tetragonal SrTiO₃, Ru atom occupying a Sr lattice site, 1 in 8
functional: hybrid DFT (HSE06)
ΔE_sub: 8.0 eV

K₆CuSi₂O₈ (space group P-1), F atom occupying an O lattice site (site 4 of 4), 1 in 16
functional: hybrid DFT (HSE06)
ΔE_sub: -0.7 eV

TlCuPSe₃ (space group P2₁/c), Mg atom occupying a Tl lattice site, 1 in 8
functional: DFT (PBEsol)
ΔE_sub: 0.5 eV

BaMgGa (space group P4/nmm), In atom occupying a Mg lattice site, 1 in 8
functional: DFT (PBEsol)
ΔE_sub: -0.6 eV

wolframite-type InNbO₄, Pt atom occupying an In lattice site, 1 in 8
functional: r2SCAN+rVV10
ΔE_sub: 4.8 eV

MgY₃O (space group C2/m), B atom occupying an O lattice site, 1 in 7
functional: MACE-MPA-0 (machine-learned potential)
ΔE_sub: 5.7 eV

Ca2RhIn3 (space group R-3m), Ti substituting for Ca, 1 in 8
functional: MACE-MPA-0 (machine-learned potential)
ΔE_sub: 1.6 eV

Ta₂VMoC₂ (space group P3m1), W atom occupying a vanadium lattice site, 1 in 4
functional: BLYP
remark: doubtful: it includes the strain energy of another functional's geometry
ΔE_sub: 0.5 eV